Mo1 Se1 Te3 Zr1 (P3m1), neutral Zr-site vacancy, 24-atom cell / TM / near-Fermi-level density of states (DOS, window half-width ≈ 0.4 eV) 0.180 states/eV per atom
Al2 Co3 Mo3 (R32), (10-10)-oriented surface, 8.0 Å film / MACE-MPA-0 (machine-learned potential) / E_surf 2.2 J m⁻²
Cl1 Hg1 Tl1 (P4/nmm), (100)-oriented surface, 4.4 Å film / HSE / theoretical band gap 3.3 eV
TaMoN (R3m) / GGA-PBEsol / elastic stiffness coefficient c13 248.1 GPa / elastic stiffness coefficient c33 463.2 GPa / elastic stiffness coefficient c44 72.17 GPa / Voigt-Reuss-Hill Poisson ratio ν_VRH 0.373 / polycrystalline P-wave velocity 5.661 km/s / polycrystalline transverse sound velocity 2.548 km/s
Ga3 Rh2 Ru1 Sc3 (P-62m), neutral Sc-site vacancy, 27-atom cell / r²SCAN / near-Fermi-level density of states (DOS, window half-width ≈ 0.4 eV) 0.627 states/eV per atom
ordered Sn0.0625Ge0.6875Si0.25 (P1), neutral Ge-site vacancy (site 4 of 11), 32-atom cell / WC / near-Fermi-level density of states (DOS, window half-width ≈ 0.4 eV) 0.161 states/eV per atom
As4 Cu1 Ge3 (Pmn2_1) / GGA-PBEsol / near-Fermi-level density of states (DOS, window half-width ≈ 0.4 eV) 0.372 states/eV per atom
Al4 Fe1 Mn3 (P4/mmm), Co dopant on a Fe site, 1 in 4 / GGA-PBEsol / ΔE_sub -0.6 eV
tetradymite-type Bi2Te2Se (R-3m), Ir substituting for Bi, 1 in 14 / DD-RSH-CAM / theoretical widest DOS gap near the Fermi level EF 0.579 eV / theoretical energy gap between occupied and unoccupied states 0.579 eV [lab value: undoped Bi2Te2Se (R-3m): band gap 0.3 eV]
As1 Mg2 P3 Si2 (C2), S dopant on a P site (site 1 of 2), 6.67% S / HSE / theoretical widest DOS gap near the Fermi level EF 1.920 eV / theoretical energy gap between occupied and unoccupied states 0.000 eV
LaRu2Sb2, (101) film, about 8 Å thick (on the ordered crystal's own axes), with As for the outermost Sb / HSE (remark: doubtful) / workfunction 4.6 eV
BeCdHg2Te4 (I-4) / GGA-PBEsol / V/N 31 Å3/atom
Al4 Ni1 Pt7 (Pm) / TM (remark: doubtful: it includes the strain energy of another functional's geometry) / E_form -0.8 eV/atom
SrPd2In (R-3m), neutral Pd vacancy, 32-atom cell, from the pure elements / GGA-PBEsol (remark: doubtful) / defect formation enthalpy ΔHf 1.0 eV
Sc3Pd2Zn (P4/mmm) / HSE (remark: doubtful: it includes the strain energy of another functional's geometry) / E_form -0.8 eV/atom
In3 La1 Te6 Y2 (C2/m), Sb dopant on a Te site (site 2 of 2), 1 in 18 / r²SCAN / unit-cell edge length a 7.769 Å / b lattice parameter 13.44 Å / unit cell dimension c 8.396 Å / average nearest-neighbor distance at the 6-coordinate dopant site 3.151 Å / change in cell volume per atom -1.336 %